First-principles data

r²SCAN run on ScN (Fm-3m), in tension along [110], other stresses relaxed (remark: past the first instability in r2SCAN) finished: true tensile stress at 22.5% strain = 45.9 GPa, true tensile stress at 25% strain = 46.8 GPa, true tensile stress at 27.5% strain = 47.4 GPa, true tensile stress at 30% strain = 47.5 GPa, true tensile stress at 32.5% strain = 47.2 GPa, true tensile stress at 35% strain = 46.6 GPa
RPBE run on molybdenum (Mo) (Im-3m), ordered substitutional alloy with Cr occupying 1/16 of the Mo sites, Mo15Cr (Pm-3m), neutral cell, [100] uniaxial tension with lateral and shear stresses relaxed finished: true tensile stress at 12.5% strain = 26.3 GPa, true tensile stress at 13.8% strain = 25.5 GPa, true tensile stress at 15% strain = 24.2 GPa